Within LDA, the (101) facet of Ge1 Mn2 Se4 (#121) (10.1 Å film) (remark: not the ground state) is found to have an electron affinity of 5.2 eV.
A neutral Sb vacancy (8-fold site) in La3ZrSb5 (P63/mcm) (36-atom cell) was studied in r2SCAN, where its mean outward shift of the defect site's first shell of neighbours equals 0.098 Å and its largest shift of a host atom equals 0.141 Å.
A nanosheet of Hf1 S4 Se2 Sn2 (#12) (1 layer) was studied in BEEF-vdW, where its ionization energy equals 6.3 eV.
A neutral Na-on-In antisite in NaCd2InS4 (I-42m) (32-atom cell) was studied in PBEsol (remark: doubtful: the moment doesn't fit the electron count, so bands are partly filled on this k-mesh), where its net spin moment of the cell equals 1.888 μB and its largest spin moment on one atom equals 0.232 μB.
The (110) facet of intermetallic VCrRuGa (#216) (8.4 Å film) was studied in SCAN+rVV10 (remark: doubtful), where its density of states within about 0.2 eV of the Fermi level equals 0.574 states/eV per atom, its spin polarisation near the Fermi level equals -0.85 % and its largest spin moment on one atom equals 3.597 μB.
the strontium tungsten oxide SrW2O6 (#12) was studied in r2SCAN, where its formation energy equals -2.6 eV per atom.
Within r2SCAN, the gadolinium gallium oxide Gd3GaO (#221) is found to have a computed band gap of 0.0 eV.
Within r2SCAN, Al substituting for Zn (6-fold site) in Zn2VO4 (Imma) (1 in 8) is found to have a net spin moment of the cell of 5 μB and a largest spin moment on one atom of 1.066 μB.
Within r2SCAN, Mo substituting for V in Nb2V3Al (R-3m) (1 in 12) is found to have a lattice constant a of 4.920 Å, a lattice constant c of 13.16 Å, a mean distance from the doped site to its 6 nearest neighbours of 2.534 Å and a change in volume per atom of 0.729 %.
Within LDA, the (001) facet of As1 Co1 Te1 (#198) (5.9 Å film) is found to have a computed band gap of 0.2 eV.
Within PBEsol, an Au_{Zn} center in intermetallic La13Zn2 (#2) (1 in 4) is found to have a substitution energy of -1.0 eV.
An As_{O} center (2-fold site) in F1 In1 O3 Se1 (#11) (1 in 12) was studied in r2SCAN+D3(BJ)-ATM, where its substitution energy equals 4.7 eV.
intermetallic Ni4Cu3Al (#25) was studied in HSE06, where its density of states within about 0.4 eV of the Fermi level equals 0.466 states/eV per atom.
Li substituting for Ni (next to 2 Co, 2 Mn, 6 Ni and 2 Pd) in MnCoPd3Ni3 (P4mm) (1 in 12) was studied in r2SCAN, where its spin polarisation near the Fermi level equals -54.55 %, its net spin moment of the cell equals 34.92 μB and its largest spin moment on one atom equals 3.904 μB.
A neutral N_{i} center in Ba1 La1 N1 O1 (#26) (32-atom cell, from the pure elements) was studied in PBEsol, where its formation energy equals 0.1 eV.
Within r2SCAN+D3(BJ)-ATM+SOC, the (001) facet of intermetallic Ca4IrCu (#15) (5.3 Å film) is found to have a computed band gap of 0.0 eV.